## bare Ta(110) surface, surface Ta atom (bonded to 10 Ta, and to C and F of the adsorbate; 0.1 Å above the adsorbate-free surface's top heavy atom; one of 3 alike) beside reacted hexafluorobutadiene (split into 4 × F (on Ta) and C4F2 (on Ta)), θ = 0.81 nm⁻²
r2SCAN ΔSCF on r2SCAN+rVV10 geometries results
remark: its lab check passed, but had no case like this; other products may be lower
Ta 4f7/2 core-level binding energy relative to EF (calibrated against one experimental peak): 22.30 eV
Ta 4f7/2 chemical shift referenced to the substrate's own Ta 4f7/2 line: 0.74 eV
initial-state contribution to the Ta 4f7/2 core-level shift relative to the substrate peak: 0.78 eV
final-state term of ΔEB(Ta 4f7/2) relative to the substrate peak: -0.04 eV

## layered hexagonal (held flat) ZnO with Be on 25% of the cation sites, clamped to the wurtzite phase's (0001) plane at -3% biaxial strain, one quasi-random Zn36Be12O48 cell
LDA results
remark: not checked against measurements
unit-cell parameter a: 2.963 Å
c lattice parameter: 5.634 Å

## amorphous In-Ga-Zn oxide (In:Ga:Zn = 3:2:1), In atom (neighbours O at 2.10, 2.11, 2.22, 2.35, 2.40, 2.45 and 2.62 Å; nearest metal Ga at 3.13 Å), defect-free, quenched sample 4
LAK ΔSCF on r2SCAN geometries results
remark: not checked against measurements; a learned potential made the glass
ΔEB(In 3d) with respect to the pristine-film In average: 0.24 eV

## amorphous oxide of Ga and Zn in the atomic ratio 1:5, O atom (bonded to 1 Ga and 3 Zn at 1.84 to 2.15 Å), defect-free, melt-quenched sample 4
r²SCAN results
remark: such values missed their lab check; a learned potential made the glass
¹⁷O quadrupolar coupling constant C_Q: -2.71 MHz
η (EFG): 0.64

## AuAl2 [Fm-3m], substrate-free layer, 0.35 nm thick, parallel to the (111) plane, 3 atomic layers, Al termination top and bottom, bulk-truncated d12(Al–Au) = 0.87 Å
PBEsol on rescaled r2SCAN geometries results
DOS at EF: 0.405 states/(eV atom)

## chlorine-covered germanium (001) 2×1 surface, reaction SiH2(g) + Cl* → SiH2Cl* (insertion in a surface bond) at a surface Sn atom next to Ge, A = 2.56 nm² per surface cell
rev-vdW-DF2//r2SCAN+rVV10 results
remark: not checked against measurements; a lower path may exist; a structure isn't fully relaxed
ΔETS with reactants at infinite separation as reference: -1.61 eV

## Sn substituting for Ni at the (011) twin boundary in MnP-type NiSi, one solute atom per 0.66 nm²
r²SCAN results
remark: not checked against measurements
change in Griffith work of interfacial separation per solute atom (Rice-Wang, negative if embrittling), solute kept at the site where cleavage finds it: -2.86 eV
change in work of separation per area, solute retained at the site exposed by cleavage: -0.69 J/m2
surface binding energy of the solute with respect to a substitutional site in bulk NiSi, solute left in place on cleavage, negative for binding: -3.80 eV

## Sn on W's site in amorphous Ni55W45, mean over sites
RPBE on r2SCAN geometries results
remark: not checked against measurements; a learned potential made the glass; only 1 site gave a value
E_f of the substitutional defect relative to bulk Sn and bulk W: 0.63 eV

## hexagonal La2O3, zirconium interstitial defect (Zr_i), at the global minimum of its migration energy profile
GGA-PBEsol results
remark: a rival form or path lies close; the supercell may bias an open shell's anisotropy; not checked against measurements
min eig(Pij), elastic dipole tensor, q = +2, EF − E_VBM = 0 (positive for expansion): 8.3 eV
elastic dipole tensor, middle principal component, q = +2, EF at VBM, positive if the defect expands the lattice: 11.1 eV
most positive principal value of the elastic dipole tensor for charge state +2, Fermi level pinned at the VBM (positive for an expansive defect): 11.1 eV

## amorphous Si2N2O with 1.7 NH2, 3.4 OH and 3.4 NH per nm², etch step (*N)(*O)2Si(NH2) + HF(g) + HF(g) → (*N)(*O)SiF(NH2) + *OH + HF(g) (HF breaking the Si-O back bond, with a second HF as the proton's relay), at the Si that starts bonded to O at 1.63, O at 1.64, N at 1.71 and N at 1.72 Å, whose 1.63 Å bond breaks, 1.18 nm² cell
HSE06-D3(BJ)//r2SCAN+rVV10 results
remark: its edge-sharing tetrahedra may be unusually reactive; one patch of a glass that a learned potential made; one site of one small amorphous model; the surface is metastable, as it has a lower form
computed post-step slab gap (thin slab, incl. surface states, free of gaseous products): 5.30 eV
vacuum-aligned highest occupied level of the product slab, free of gaseous products: -6.42 eV
E_LUMO − E_vac of the slab (after the step, any gaseous product desorbed): -1.12 eV

## reaction [Zr(OH)2(H2O)6]²⁺ + C3H4O4 ⇌ [Zr(C3H3O4)(OH)(H2O)4]²⁺ + 3 H2O in aqueous solution, ligand, in any protonation state: malonate
PBE0-D3(BJ)/SMD//B3LYP-D4 with no outer waters results
remark: not checked against measurements, and ωB97M-V/SMD's mean absolute error on binding constants is 9.3 log units
log10 equilibrium constant (25 °C): 6.7

## wurtzite GaN [P63mc], Li on Ga's site next to Mg on Ga's site, net spin 2 μB at charge +1 and 1 μB at charge 0
HSE06 results
remark: the same atoms are lower as another defect
charge-state transition level (+/0) referenced to the VBM: 0.56 eV
charge-state transition level (+/0) under the CBM: 2.65 eV

## bare Mo(110) surface, F atom (in C4F4; bonded to C; one of 2 alike) of reacted hexafluorobutadiene (split into C4F4 (on Mo) and 2 × F (on Mo)), θ = 0.89 nm⁻²
PBEsol ΔSCF on r2SCAN+rVV10 geometries results
remark: not checked against measurements; other products may be lower
core-level F 1s binding-energy shift (relative to F bonded to C in gaseous C4F6, a weighted mean over 6 such atoms, after adding the adsorbate-free surface's work function): -3.39 eV

## a-InGaZnO (In:Ga:Zn = 2:1:3), O atom (bonded to 1 In and 2 Ga at 1.82 to 2.15 Å), defect-free, melt-quenched sample 6
HSE06 on r2SCAN geometries results
remark: such values missed their lab check; a learned potential made the glass; the sign means little, as η is near 1
¹⁷O quadrupolar coupling constant C_Q: 4.78 MHz

## bare InP(110), C atom (bonded to H and 2 C; one of 3 alike) of intact adsorbed pyridine, coverage 0.68 per nm²
r2SCAN on r2SCAN+rVV10 geometries results
remark: less sure, as electrons probably drifted into a level that the hole pulls down
final-state Bader charge of C, including the core-hole charge: -1.25 e
Bader electrons gained by the adsorbate upon core-hole creation (overestimates the charge transfer): 0.30

## a-SiO2 (4.1 OH/nm²), band of the Si-O stretch of OH bonded to Hf and Si (one mode per cell) at the reacting site after the step O-H* + HfCl4 → O-HfCl3* + HCl, in-plane cell area of 1.5 nm²
r2SCAN+rVV10 results
remark: one small patch, and a learned potential made the glass; the product may have lower forms
mean bond length ⟨r⟩ of the stretching bonds: 1.675 Å
bond-parallel Cartesian force constant k∥ between the two bonded atoms: 18.6 eV/Å²
relative contribution of the named vibration to the band: 75 %

## reaction Co(Me-amd)2* + H* → Co(Me-amd)* + HMe-amd* on Co/Si-terminated CoSi2(110), HMe-amd: N,N'-dimethylacetamidine, Me-amd: N,N'-dimethylacetamidinate
r2SCAN+rVV10//rev-vdW-DF2 results
remark: this method puts whole depositions too far uphill
ΔE_rxn (species adsorbed separately): -2.14 eV

## amorphous oxide of In and Zn in the atomic ratio 2:1, H atom (of a hydroxyl; nearest O at 0.983 and 1.95 Å; its O has In at 2.22 Å (which has 6 O), In at 2.25 Å (6 O), In at 2.37 Å (6 O)) at interstitial H (charge +1; as a hydroxyl; nearest metals In at 2.7 Å, In at 2.8 Å, Zn at 2.8 Å, In at 2.9 Å and In at 3.1 Å)
LAK on r2SCAN geometries results
remark: such values missed their lab check, which had only other elements; a learned potential made the glass
C_Q (e²qQ/h) of ²H: 0.242 MHz
η (EFG): 0.03

## oxygen vacancy near the a-SiO2/β-Ga2O3(-201) interface, 2.9 Å into the β-Ga2O3 from interface 1, total charge +2, reaction: H in the O vacancy + H on a nearby anion → the vacancy + H2
HISS + transition-state theory with a kT/h prefactor results
remark: one path at one site in one model; not checked against measurements
log10 of the ZPE-corrected forward rate constant in s⁻¹ at 125 °C: 6.2
log10 of the ZPE-corrected forward rate constant in s⁻¹ at 400 °C: 9.2
zero-point-corrected log10 of the reverse reaction rate in s⁻¹ at 125 °C: 7.4
zero-point-corrected log10 of the reverse reaction rate in s⁻¹ at 400 °C: 9.9

## Ge(100)-(2×1), with one H on each dimer atom, reaction Ge-H* + Ti(NMe2)4 → Ge-NMe2* + TiH(NMe2)3 (ligand's swap with surface hydrogen), 1.28 nm² cell
rev-vdW-DF2//r2SCAN+rVV10 results
remark: not checked against measurements
precursor-state adsorption energy before reaction (negative = bound): -0.58 eV
E(separated products) − E(separated reactants): 0.84 eV
E(adsorbed products) − E(separated reactants), before desorption: 0.26 eV
ΔE_des of the gaseous product: 0.58 eV

## 4-layer stack of GaSe in AbbA CaaC BccB CbbC stacking, stacking written from the bottom layer up, anion sites capitalized
rev-vdW-DF2 results
remark: not checked against measurements; sensitive to the choice of valence shells
out-of-plane distance between the interfacial atomic planes of layers 1 and 2 from the bottom: 3.212 Å
out-of-plane distance between the interfacial atomic planes of layers 2 and 3 from the bottom: 3.209 Å
out-of-plane distance between the interfacial atomic planes of layers 3 and 4 from the bottom: 3.261 Å

## a-InGaZnO (In:Ga:Zn = 4:1:1), In atom (neighbours O at 2.10, 2.11, 2.15 and 2.19 Å; nearest metal In at 3.26 Å; 2.07 Å from the defect) with the most spin in its sphere at an O vacancy with one H 2.9 Å away (charge 0; as H on metal; the missing O was bonded to 3 In and 1 Zn; the metals nearest to the vacant site are In at 2.1 Å, In at 2.2 Å, Zn at 2.3 Å, In at 2.3 Å and In at 3.6 Å)
LAK on r2SCAN geometries results
remark: a learned potential made the glass; it may ionize in a larger cell; this form is never the stable one in HSE06
Ns↑ − Ns↓ in the atom's PAW sphere: 0.099 electrons
p-projected spin density integrated over the atomic PAW sphere: 0.052 electrons
net spin of d character in the atom's projector augmented-wave sphere: 0.004 electrons

## perovskite BaTiO3 with 1 W for Ti and 1 Ba vacancy in 8 formula units, lowest arrangement found, stress-free, space group R3m, pseudocubic axes a ≤ b ≤ c
GGA-PBEsol results
remark: not checked against measurements
cell parameter a: 3.979 Å
b: 3.979 Å
unit cell parameter c: 3.979 Å
V_cell/Z: 62.98 Å³
mean interoctahedral B–X–B bond angle: 173.1 degrees
largest absolute difference between a cell angle and 90°: 0.1 degrees

## Ir growth on Ir(211) by thermal ALD with alternating Ir(CH2CHCHCH2)Cp and H2 pulses, doses: 10 Pa for 2 s then 100 Pa for 10 s, with 5 s purges
a mean-field microkinetic model on optB88-vdW//rev-vdW-DF2 (worse than guessing on published processes) results
remark: this model missed its lab check; every site acts as a step edge in the model; the precursor already loosens a ligand as it lands; the model has no sink for the precursor's carbon, so any that stays limits growth; no growth of Ir; that may be false, as this functional puts deposition too far uphill
net Ir growth per cycle at 100 °C: 0.027 atoms/nm²